First-principles data

mercury monochloride in I4/mmm by PBEsol+D3(BJ) => calculated lowest direct band-gap energy E_dir 2.881 eV
lead hafnium zirconium oxide (Pb2HfZrO6) in P4/mmm, at 6 GPa by PBEsol => lattice parameter a 4.081 Å, cell length c 8.164 Å, density ρ 9.526 g/cm^3, average distance from each atom to its closest neighbor 2.205 Å, d_min(Pb–first shell) 2.879 Å, distance from Pb to its farthest first-shell neighbor 2.893 Å
Ga2AlPAs2 in Imm2, -1.2% uniaxial strain along [001] by GFN1-xTB (tight binding) => strain energy per atom 0.613 meV/atom, uniaxial stress (tension positive) -0.716 GPa
ordered Ba0.5Ca0.5F2 in R-3m, +1.5% biaxial strain in the (11-20) plane by HSE06@PBE => calculated lowest direct band-gap energy E_dir 8.761 eV
yttrium orthotantalate in Pmn21 by PBEsol => density ρ 4.258 g/cm^3, average distance from each atom to its closest neighbor 1.938 Å, lattice parameter a 3.985 Å, b-axis length 6.556 Å, cell length c 9.967 Å, mean distance between the yttrium site and the 5 closest atoms 2.185 Å; vs expt.: YTaO4 (phase not stated): density = 7.5 g/cm³ (Nb-activated phosphor)
tungsten zirconium oxide (WZrO4) in P4/mmm by MACE-MPA-0 (machine-learned potential) => atomic volume 11.0 A^3/atom
PNbS4 in I-4, -1% biaxial strain in the (001) plane by r2SCAN => strain energy per atom 0.185 meV/atom, direction-averaged in-plane stress σip (positive for tension) -0.103 GPa
In6TeSe2S3 in Cm by RPBE+D3 (remark: doubtful: it includes the strain energy of another functional's geometry) => enthalpy of formation -0.53 eV per atom
hafnium ruthenium nitride (HfRu2N3) in P-3m1 by PBEsol => atomic volume 10.0 A^3/atom
Ge2BiSb3Te8 in Pm by MACE-MPA-0 (machine-learned potential) => bulk modulus 39 GPa
ordered NbS1.5Se0.5 in R3m by r2SCAN+rVV10 => density of electronic states g(E) within roughly 0.2 eV on either side of the Fermi level 0.846 states/eV per atom
BiAsSeTe2 in R3m by LDA => atomic volume 27.7 A^3/atom
InSbTe3, 2D sheet by PW91 => calculated energy gap 0.35 eV
titanium platinum silicide (TiPt6Si6) in P6/mmm, at 10 GPa by PBEsol => magnetic moment 0.03 μB/atom
CdHgSTe in P3m1, +0.8% biaxial strain in the (0001) plane by r2SCAN => strain energy per atom 0.772 meV/atom, direction-averaged in-plane stress σip (positive for tension) 0.589 GPa
VIr3B4 in P63/m by PBE => max. atomic spin moment ms 1.460 μ_B
SnGeSi6 in R3m, at 1 GPa by LDA => atomic volume 21.0 A^3/atom
Cs2SBr3I3 in R3m by PBE => hole eff. mass (directional harmonic avg.) 0.945 m0
indium lithium oxide (InLi7O4) in C2/m by PBEsol => mean distance between the lithium site and the 2 closest atoms 1.835 Å
PbSnSTe in Pmm2, -3% biaxial strain in the (001) plane by r2SCAN => lattice parameter a 4.182 Å, b-axis length 6.022 Å, cell length c 4.821 Å, density ρ 6.641 g/cm^3, average distance from each atom to its closest neighbor 2.869 Å, d_min(Pb–first shell) 3.030 Å
strontium aluminum tantalate in P4/mmm by HSE06@PBE => calculated lowest direct band-gap energy E_dir 3.564 eV
ZrSeTe in P3m1 by PBE+D3(BJ) => lattice parameter a 3.801 Å, cell length c 6.346 Å, density ρ 6.229 g/cm^3, average distance from each atom to its closest neighbor 2.749 Å
Y2ScInN4 in R3m, +0.75% shear strain between [1-100] and [0001] by PBEsol => average distance from each atom to its closest neighbor 2.330 Å, d_min(Sc–first shell) 2.261 Å, distance from Sc to its farthest first-shell neighbor 2.337 Å
SnSi2C3 in P3m1, -1% biaxial strain in the (0001) plane by revTPSS => strain energy per atom 3.470 meV/atom, direction-averaged in-plane stress σip (positive for tension) -4.409 GPa
intermetallic IrAl3 in Pmm2 by PBE => bulk modulus 146 GPa
Cu2InGaO4 in C2/m, -2% uniaxial strain along [001] by PBEsol => atomic volume 12.2 A^3/atom
VGeSi in I4mm by LDA => density of electronic states g(E) within roughly 0.2 eV on either side of the Fermi level 0.439 states/eV per atom, mean Fermi velocity ⟨vF⟩ 4.693 10⁵ m/s
Cd3Hg2S2Te3 in Cm by PBE+D3(BJ) => calculated energy gap 0.00 eV
PbRuO2S in P4/mmm by PBEsol (remark: doubtful) => magnetic moment 0.00 μB/atom
W2SSeTe2 in P3m1, +3% biaxial strain in the (0001) plane, other dimensions held by SevenNet-0+D3(BJ) (machine-learned potential) (remark: without LO-TO splitting) => maximum zone-center phonon frequency (no LO-TO splitting) 316 cm-1
titanium zirconium niobium nitride (Ti3ZrNb2N6) in P3m1 by PBEsol => density of electronic states g(E) within roughly 0.4 eV on either side of the Fermi level 0.430 states/eV per atom
Ga3PAs2 in P3m1, +0.5% biaxial strain in the (0001) plane by PBE0@PBE => calculated energy gap 1.90 eV